Computed values

Sb₆Se₆Te₂S [Cm]
functional: rev-vdW-DF2
Sb₂Se₂Te–Sb₂Se₂S mixing energy (R3m endmembers as reference): 2.244 meV atom⁻¹